Compound	System	Method	Remark	0/-1 trap level above the germanium valence band edge [eV]	0/-2 trap level above the germanium valence band edge [eV]
O interstitial near the Al2O3–Ge(001) interface	0.1 Å into the amorphous Al2O3 from interface 2, the lower (001) face of Ge against Al2O3, bonded to 1 Al + 2 Ge at charge 0, bonded to 2 Ge at charge -2	HISS	one site in one model; one charge is only metastable; includes a wider rearrangement of the stack; its rebonding leaves an atom further out short of a bond; the defect moves or rebonds away from this site; not converged with the cell's size; the same calculation in HSE06 missed its lab check	2.39	1.54